According to DFT (r2SCAN), Mn4Rh2IrPt (I4/mmm, tetragonal) has an atomic volume of 13.9 Å³/atom.